DFT results

When a phosphorus–hydrogen defect pair (P<sub>N</sub>–H<sub>i</sub>) in α-gallium(III) nitride (charge 0, spin 1/2, about Cs symmetry, nucleus: Ga with 3 N at 1.92 to 1.94 Å, 1 H at 2.09 Å and 1 P at 2.24 Å, 2.09 Å from the atom with the most spin) is calculated with HSE06 (remark: this charge is never the stable one; the isotropic part lacks core polarization), the ⁶⁹Ga principal hyperfine coupling constant (smallest in magnitude) is 133 MHz, the middle principal value of A(⁶⁹Ga) by magnitude is 137 MHz and the largest-magnitude principal value of the ⁶⁹Ga hyperfine tensor is 171 MHz.
When substitutional arsenic on the oxygen site (AsO) in monoclinic gallium(III) oxide (charge 0, spin 1/2, on the O site with 3 Ga at a mean 1.91 Å, about Cs symmetry, nucleus: Ga with 5 O at 1.94 to 2.17 Å and 1 As at 2.34 Å, 2.34 Å from the atom with the most spin, mean of 2 alike) is calculated with HSE06 (remark: this charge is never the stable one; the isotropic part lacks core polarization), the ⁶⁹Ga principal hyperfine coupling constant (smallest in magnitude) is 72.7 MHz, the middle principal value of A(⁶⁹Ga) by magnitude is 73.7 MHz and the largest-magnitude principal value of the ⁶⁹Ga hyperfine tensor is 95.3 MHz.
We ran HSE06 on a nitrogen–nitrogen defect pair (NO–NO) in monoclinic InGaZnO<sub>4</sub> (IGZO) in P2/m (Ga and Zn ordered in rows, charge +3, spin 1/2, on the O site with 2 Ga and 2 Zn at a mean 1.99 Å and the O site with 1 Ga and 3 In at a mean 2.15 Å, about Cs symmetry, nucleus: Ga with 3 O at 1.80 to 1.83 Å and 1 N at 1.98 Å, 2.47 Å from the atom with the most spin) (remark: the isotropic part lacks core polarization) and found that its ⁶⁹Ga principal hyperfine coupling constant (smallest in magnitude) is 268 MHz, its middle principal value of A(⁶⁹Ga) by magnitude is 270 MHz and its largest-magnitude principal value of the ⁶⁹Ga hyperfine tensor is 350 MHz.